r2SCAN run on MgCdZn3S5 (R3m), -2% biaxial strain in the (0001) plane finished: theoretical minimum direct band gap = 2.277 eV
PBE0+SOC run on Ga2Se2S (Cm, #8) finished: theoretical minimum direct band gap = 2.442 eV
TM run on Au2CdZn3AlGaS8 (P1) finished: theoretical minimum direct band gap = 1.407 eV
mBEEF run on InB3N4 (P-4m2, #115) finished: theoretical minimum direct band gap = 1.901 eV